{"formula": "MoS2", "case": "2D form, +3% uniaxial strain along a shortest lattice vector, other dimensions held", "xc": "GGA-PBEsol", "nearest-neighbor distance averaged over all atoms [Å]": 2.388, "thickness d from the bottommost to the topmost atom [Å]": 3.087, "shortest bond length from Mo to its first coordination sphere [Å]": 2.388, "distance from Mo to its farthest first-shell neighbor [Å]": 2.409}
{"formula": "SnSeTe", "case": "2D form", "xc": "GGA-PBE", "nearest-neighbor distance averaged over all atoms [Å]": 2.834, "thickness d from the bottommost to the topmost atom [Å]": 3.398, "unit-cell parameter a [Å]": 3.983, "mean distance between the tin site and the 6 closest atoms [Å]": 2.861}
{"formula": "monoclinic V2Nb3TaC6", "sg": "#12", "case": "+1.6% uniaxial strain along [010], other dimensions held", "xc": "GGA-PBEsol", "nearest-neighbor distance averaged over all atoms [Å]": 2.140, "shortest bond length from Nb to its first coordination sphere [Å]": 2.174, "distance from Nb to its farthest first-shell neighbor [Å]": 2.263}
{"formula": "tetragonal Na2K2OCl2", "sg": "#139", "case": "on the lattice of K2Na2OBr2", "xc": "GGA-PBEsol", "nearest-neighbor distance averaged over all atoms [Å]": 2.491, "average first-shell bond length around the Cl site [Å]": 2.749}
{"formula": "trigonal GeIn2Sb2Te7", "sg": "#156", "case": "on the lattice of GeBi2Sb2Te7", "xc": "rVV10", "nearest-neighbor distance averaged over all atoms [Å]": 3.049, "mean distance between the indium site and the 6 closest atoms [Å]": 3.104}
{"formula": "rhombohedral ZnPbSeTe", "sg": "#160", "case": "on the lattice of PbCdSeTe", "xc": "GGA-PBEsol", "nearest-neighbor distance averaged over all atoms [Å]": 2.803, "mean distance between the zinc site and the 6 closest atoms [Å]": 2.908}
{"formula": "orthorhombic ordered W0.25Mo0.75S2", "sg": "#25", "case": "+2% biaxial strain in the (010) plane, other dimensions held", "xc": "r2SCAN+D3(BJ)", "nearest-neighbor distance averaged over all atoms [Å]": 2.415, "shortest bond length from W to its first coordination sphere [Å]": 2.409, "distance from W to its farthest first-shell neighbor [Å]": 2.418}
{"formula": "WSTe", "sg": "P-6m2", "xc": "PBE+D3(BJ)", "nearest-neighbor distance averaged over all atoms [Å]": 2.569, "unit-cell parameter a [Å]": 3.308, "lattice constant c [Å]": 12.94, "mean distance between the tungsten site and the 6 closest atoms [Å]": 2.569}
{"formula": "monoclinic SnNiAg2", "sg": "#6", "case": "+2.25% biaxial strain in the (001) plane, other dimensions held", "xc": "GGA-PBEsol", "nearest-neighbor distance averaged over all atoms [Å]": 2.705, "shortest bond length from Sn to its first coordination sphere [Å]": 2.641, "distance from Sn to its farthest first-shell neighbor [Å]": 3.060}
{"formula": "monoclinic Ti2NiS2Se2", "sg": "#8", "case": "-3% uniaxial strain along [100], other dimensions held", "xc": "GGA-PBEsol", "nearest-neighbor distance averaged over all atoms [Å]": 2.366, "shortest bond length from S to its first coordination sphere [Å]": 2.275, "distance from S to its farthest first-shell neighbor [Å]": 2.477}
{"formula": "CaIrO3", "sg": "Cmcm", "case": "+1% biaxial strain in the (001) plane, other dimensions held", "xc": "GGA-PBE", "nearest-neighbor distance averaged over all atoms [Å]": 2.095, "shortest bond length from Ca to its first coordination sphere [Å]": 2.338, "distance from Ca to its farthest first-shell neighbor [Å]": 2.541}
{"formula": "ordered In0.5Ga0.5S", "case": "2D form", "xc": "LDA", "nearest-neighbor distance averaged over all atoms [Å]": 2.410, "thickness d from the bottommost to the topmost atom [Å]": 4.878, "unit-cell parameter a [Å]": 3.662, "mean distance between the sulfur site and the 3 closest atoms [Å]": 2.410}